1. Sc₃S₄ [C2/m], -0.75% biaxial strain parallel to (010): DFT (PBEsol) calculated band gap 0.00 eV
2. LaNi7O12 [Im-3], on the lattice of LuNi7O12: PBEsol+DMFT calculated band gap 0.00 eV
3. Mg₇CuO₈ [P4/mmm]: DFT (r2SCAN) calculated band gap 0.00 eV
4. Al₅As₃Se₃ [Pmm2], at 1 GPa: mBJ calculated band gap 1.91 eV
5. CoAlGe [Pnma]: DFT (PBEsol) calculated band gap 0.00 eV
6. PtV₂Se₆ [C2/m], ISPIN = 1: r²SCAN+D3(BJ) calculated band gap 0.00 eV
7. AuAgO₂ [R3̄m]: DFT (PBEsol) calculated band gap 0.00 eV
8. Re3Pb [P4mm]: DFT (PBEsol) calculated band gap 0.00 eV
9. MgCdZn₄O₆ [P3]: DD-RSH-CAM calculated band gap 3.56 eV
10. InFeGaF6 [C2], spins up-up-down-down: HISS calculated band gap 4.88 eV
11. AuVF6 [R-3]: DFT (PBEsol) calculated band gap 0.62 eV
12. MoSi₂C₃ [Cmc2₁]: hybrid DFT (HSE06) calculated band gap 0.00 eV